KCuCrF6 in P21/c was studied in r2SCAN+U, where its net moment equals 0.00 μB/atom.